DFT results

DFT (r2SCAN) predicts that Cd<sub>2</sub>InN (space group R-3m) has a resistivity at 300 K of 42.7 μΩ cm.
DFT (r2SCAN) predicts that PdAuCuIn (space group Pmmm) has a resistivity at 300 K of 9.3 μΩ cm.
DFT (r2SCAN) predicts that IrCuAl<sub>2</sub> (space group P-6m2) (constrained to the NiCuAl<sub>2</sub> lattice) has a resistivity at 300 K of 12.1 μΩ cm.
DFT (r2SCAN) gives RhCu2 (space group I4/mmm) a resistivity at 300 K of 10.8 μΩ cm.
DFT (r2SCAN) gives TiHfNi (space group Fmmm) (on the lattice of TiTaNi) a resistivity at 300 K of 82.8 μΩ cm.
DFT (PBEsol) predicts that Ag<sub>2</sub>LaPtGa (space group I4mm) has a resistivity at 300 K of 21.7 μΩ cm.
DFT (PBEsol) gives white tin (Sn) (+3% [110] uniaxial strain, lateral dimensions fixed) a resistivity at 300 K of 11.4 μΩ cm. As measured, unstrained Sn (I41/amd) has a resistivity of 12 μΩ cm (293 K).
DFT (PBEsol) predicts that TiTa<sub>2</sub>CN<sub>2</sub> (space group P-3m1) has a resistivity at 300 K of 23.9 μΩ cm.
DFT (r2SCAN) gives BaAl<sub>3</sub>Si (space group I4mm) (constrained to the BaGa<sub>3</sub>Si lattice) a resistivity at 300 K of 18.5 μΩ cm.
DFT (PBEsol) gives Sc2ZrN2 (space group Immm) a resistivity at 300 K of 19.8 μΩ cm.
DFT (PBEsol) predicts that MgZr<sub>2</sub>Rh (space group P4mm) has a resistivity at 300 K of 18.4 μΩ cm.
DFT (r2SCAN) gives LaGe2 (space group I41/amd) (on the lattice of LaSi2) a resistivity at 300 K of 35.8 μΩ cm. As measured, unstrained LaGe2 (phase not stated) has a resistivity of 87 μΩ cm (298 K).